sodium lead manganese chloride (NaPbMnCl6) [C2]
functional: r2SCAN+U+rVV10
electron effective mass me* at 9° to [101]: 1.1 m_e
electron effective mass me* along the b direction: 5.5 m_e
electron effective mass me* at 3° to [10−1]: 7.1 m_e